| compound | space group | method | formation energy [eV per atom] |
|---|---|---|---|
| Au4Ag3In3Sn2 | R3m | DFT (r2SCAN) | -0.10 |
| CaLa3Au2Si2 | P1 | SevenNet-l3i5 (machine-learned potential) | -0.76 |